Computed values

1. GaN (gallium nitride), Cd_Ga–V_N pair, lowest-energy structure taken separately for each charge: DFT-HSE06 (remark: not checked against measurements) algebraically smallest eigenvalue of P_ij, the elastic dipole tensor, in the 0 charge state (positive if the crystal expands) 1.1 eV, P_2 (q = 0), elastic dipole tensor eigenvalue with P_1 ≤ P_2 ≤ P_3 (positive for expansion) 4.5 eV, elastic dipole tensor, max. principal value (q = 0, > 0 for expansion) 5.6 eV
2. Si (silicon), Pt_Si–S_Si pair, lowest-energy structure taken separately for each charge: DD-r2SCAN lowest eigenvalue of the elastic dipole tensor in charge state +2, with the Fermi level at the VBM (positive for lattice expansion) -8.2 eV, middle eigenvalue of the elastic dipole tensor, charge state +2, E_F at the valence band maximum (positive for lattice expansion) -8.2 eV, elastic dipole tensor, max. principal value (q = +2, E_F at VBM, > 0 for expansion) 10.1 eV
3. rhombohedral lanthanum aluminate (R-3c, #167), N_O–H_i pair, lowest-energy structure taken separately for each charge: DFT-HSE06 (remark: rough, as the host's stress is far from linear; not checked against measurements) algebraically smallest eigenvalue of P_ij, the elastic dipole tensor, in the 0 charge state (positive if the crystal expands) 2.6 eV, P_2 (q = 0), elastic dipole tensor eigenvalue with P_1 ≤ P_2 ≤ P_3 (positive for expansion) 6.0 eV, elastic dipole tensor, max. principal value (q = 0, > 0 for expansion) 10.8 eV
4. o-hafnium oxide (Pca21, #29), Sc_Hf–Si_Hf pair, lowest-energy structure taken separately for each charge: DFT-HSE06 (remark: not checked against measurements) lowest eigenvalue of the elastic dipole tensor in charge state -1, with the Fermi level at the VBM (positive for lattice expansion) -15.7 eV, middle eigenvalue of the elastic dipole tensor, charge state -1, E_F at the valence band maximum (positive for lattice expansion) 1.7 eV, elastic dipole tensor, max. principal value (q = -1, E_F at VBM, > 0 for expansion) 7.6 eV
5. beta-gallium oxide, Ca_Ga–H_i pair, lowest-energy structure taken separately for each charge: HSEsol (remark: the supercell may bias an open shell's anisotropy; not checked against measurements) lowest eigenvalue of the elastic dipole tensor in charge state +1, with the Fermi level at the VBM (positive for lattice expansion) 6.1 eV, middle eigenvalue of the elastic dipole tensor, charge state +1, E_F at the valence band maximum (positive for lattice expansion) 15.1 eV, elastic dipole tensor, max. principal value (q = +1, E_F at VBM, > 0 for expansion) 17.1 eV
6. GaP (gallium phosphide), Cd_Ga–Cd_Ga pair, lowest-energy structure taken separately for each charge: DD-r2SCAN (remark: not checked against measurements) lowest eigenvalue of the elastic dipole tensor in charge state -1, with the Fermi level at the VBM (positive for lattice expansion) 4.4 eV, middle eigenvalue of the elastic dipole tensor, charge state -1, E_F at the valence band maximum (positive for lattice expansion) 12.6 eV, elastic dipole tensor, max. principal value (q = -1, E_F at VBM, > 0 for expansion) 13.2 eV
7. corundum (alumina), Ga_Al–Si_Al pair, lowest-energy structure taken separately for each charge: DFT-HSE06 (remark: not checked against measurements) lowest eigenvalue of the elastic dipole tensor in charge state +1, with the Fermi level at the VBM (positive for lattice expansion) -2.6 eV, middle eigenvalue of the elastic dipole tensor, charge state +1, E_F at the valence band maximum (positive for lattice expansion) -1.9 eV, elastic dipole tensor, max. principal value (q = +1, E_F at VBM, > 0 for expansion) 5.6 eV
8. cubic Sc2O3 (Ia-3), interstitial Mn, in the lowest form on its migration path: DFT-HSE06 (remark: a rival form or path lies close; the supercell may bias an open shell's anisotropy; not checked against measurements) lowest eigenvalue of the elastic dipole tensor in charge state +3, with the Fermi level at the VBM (positive for lattice expansion) 7.3 eV, middle eigenvalue of the elastic dipole tensor, charge state +3, E_F at the valence band maximum (positive for lattice expansion) 11.0 eV, elastic dipole tensor, max. principal value (q = +3, E_F at VBM, > 0 for expansion) 16.0 eV
9. HfZrO4 (Pc), Al on Hf's site next to Ti on Hf's site, an ordered alloy, in its lowest form at each charge: DFT-HSE06 (remark: the pair may not be bound; the supercell may bias an open shell's anisotropy; not checked against measurements) lowest eigenvalue of the elastic dipole tensor in charge state -3, with the Fermi level at the VBM (positive for lattice expansion) -0.7 eV, middle eigenvalue of the elastic dipole tensor, charge state -3, E_F at the valence band maximum (positive for lattice expansion) 2.8 eV, elastic dipole tensor, max. principal value (q = -3, E_F at VBM, > 0 for expansion) 11.0 eV
10. ZnTe (zinc telluride), Al_Zn–H_i pair, lowest-energy structure taken separately for each charge: DFT-HSE06 (remark: not checked against measurements) algebraically smallest eigenvalue of P_ij, the elastic dipole tensor, in the 0 charge state (positive if the crystal expands) 0.3 eV, P_2 (q = 0), elastic dipole tensor eigenvalue with P_1 ≤ P_2 ≤ P_3 (positive for expansion) 1.5 eV, elastic dipole tensor, max. principal value (q = 0, > 0 for expansion) 1.5 eV
11. zinc-blende SiGe (F-43m), P on Si's site next to a vacancy of Si, an ordered alloy, in its lowest form at each charge: DFT-HSE06 (remark: the spin is unsure; not checked against measurements) algebraically smallest eigenvalue of P_ij, the elastic dipole tensor, in the 0 charge state (positive if the crystal expands) -19.1 eV, P_2 (q = 0), elastic dipole tensor eigenvalue with P_1 ≤ P_2 ≤ P_3 (positive for expansion) -7.4 eV, elastic dipole tensor, max. principal value (q = 0, > 0 for expansion) -1.3 eV
12. alpha-quartz silica, Au_Si, lowest-energy structure taken separately for each charge: DD-r2SCAN (remark: depends on the cell's size; not checked against measurements) lowest eigenvalue of the elastic dipole tensor in charge state -1, with the Fermi level at the VBM (positive for lattice expansion) -1.4 eV, middle eigenvalue of the elastic dipole tensor, charge state -1, E_F at the valence band maximum (positive for lattice expansion) 10.0 eV, elastic dipole tensor, max. principal value (q = -1, E_F at VBM, > 0 for expansion) 22.5 eV
13. bixbyite indium oxide (Ia-3, #206), Zr_In–O_i pair, lowest-energy structure taken separately for each charge: DFT-HSE06 (remark: not checked against measurements) lowest eigenvalue of the elastic dipole tensor in charge state +1, with the Fermi level at the VBM (positive for lattice expansion) 5.6 eV, middle eigenvalue of the elastic dipole tensor, charge state +1, E_F at the valence band maximum (positive for lattice expansion) 6.8 eV, elastic dipole tensor, max. principal value (q = +1, E_F at VBM, > 0 for expansion) 10.5 eV
14. monoclinic zirconia, Nb_Zr–Sr_Zr pair, lowest-energy structure taken separately for each charge: DFT-HSE06 (remark: the pair may not be bound; the supercell may bias an open shell's anisotropy; not checked against measurements) lowest eigenvalue of the elastic dipole tensor in charge state -3, with the Fermi level at the VBM (positive for lattice expansion) 9.9 eV, middle eigenvalue of the elastic dipole tensor, charge state -3, E_F at the valence band maximum (positive for lattice expansion) 18.7 eV, elastic dipole tensor, max. principal value (q = -3, E_F at VBM, > 0 for expansion) 28.8 eV
15. 4H-silicon carbide, Cl_C–P_Si pair, lowest-energy structure taken separately for each charge: DD-r2SCAN (remark: not checked against measurements) lowest eigenvalue of the elastic dipole tensor in charge state +2, with the Fermi level at the VBM (positive for lattice expansion) 7.2 eV, middle eigenvalue of the elastic dipole tensor, charge state +2, E_F at the valence band maximum (positive for lattice expansion) 15.4 eV, elastic dipole tensor, max. principal value (q = +2, E_F at VBM, > 0 for expansion) 23.3 eV
16. cubic diamond (carbon), Al_C–Mg_C pair, lowest-energy structure taken separately for each charge: DFT-r2SCAN algebraically smallest eigenvalue of P_ij, the elastic dipole tensor, in the 0 charge state (positive if the crystal expands) 18.8 eV, P_2 (q = 0), elastic dipole tensor eigenvalue with P_1 ≤ P_2 ≤ P_3 (positive for expansion) 57.1 eV, elastic dipole tensor, max. principal value (q = 0, > 0 for expansion) 64.8 eV